First-principles data

r²SCAN+rVV10 run on MgO(100) (clean surface), etch step *Mg + *OH + HCl(g) → *Mg-Cl + H2O(g) (HCl turning OH into H2O; once the site has reacted with 1 HCl), simulation cell of 1.41 nm² finished: length of the new Mg-Cl bond in the product = 2.35 Å